Compound & Symmetry & System & Functional & me* (HSE06, lightest direction) [mₑ] & Maximum eigenvalue of the electron effective mass tensor at the HSE06 level [mₑ] & Assured m*_DOS,e (HSE06) [mₑ] & Nv*K* (electrons, HSE06) & Assured Fermi surface complexity factor for electrons from HSE06 & HSE06 minimum direct CB1–CB2 splitting near the CBM [eV] \\
\hline
CdAl2Te4 & Pmn21, #31 & carriers: electrons & HSE06 hybrid DFT & 0.18 & 0.53 & 0.26 & 1.7 & 1 & 0.07 \\
Mg4Zn3O7 & Cmmm, #65 & carriers: electrons & HSE06 hybrid DFT & 0.29 & 0.31 & 0.29 & 1 & 1 & 1.23 \\
InGa14Sb3As12 & I-4 & carriers: electrons & HSE06 hybrid DFT & 0.06 & 0.06 & 0.06 & 0.9 & 0.9 & 0.71 \\
BaMg3Ga2Ge2O10Cl2 & P-1, #2 & carriers: electrons & HSE06 hybrid DFT & 0.35 & 0.42 & 0.37 & 1 & 1 & 1.39 \\
ZnGa4SnSi3O15 & P21/m & carriers: electrons & HSE06 hybrid DFT & 0.36 & 0.64 & 0.47 & 1 & 1 & 1.43 \\
Ga4Ge3O12 & C2/m, #12 & carriers: electrons & HSE06 hybrid DFT & 0.26 & 0.32 & 0.28 & 1 & 1 & 2.25 \\
CdRe2O8 & Pa-3 & carriers: electrons & HSE06 hybrid DFT & 5.56 & 5.56 & 4.07 & 0.8 & 0.8 & 0.00 \\
ordered Ga0.5Al1.5O3 & P-1, #2 & carriers: electrons & HSE06 hybrid DFT & 0.36 & 0.40 & 0.37 & 1 & 1 & 2.39 \\